Computed values

formula & symmetry & case & theory & electron affinity [eV] & lab value \\
\hline
(100)-oriented HfGeO$_4$ surface & Cmmm & 9.8 Å thick & HSE06@PBE & 6.54 & - \\
(100)-oriented Al$_2$GaP$_2$As surface & Imm2 & 11.7 Å thick & PBE & 4.33 & - \\
α-Bi$_2$Se$_3$ & - & atomically thin sheet, 1L & rSCAN & 4.99 & - \\
(111)-oriented Cu$_2$O surface & Pn$\bar{3}$m & 4.9 Å thick & PBEsol & 4.44 & Cu2O (cuprite, Pn-3m): electron affinity = 3.1 eV (300 K, approximate) \\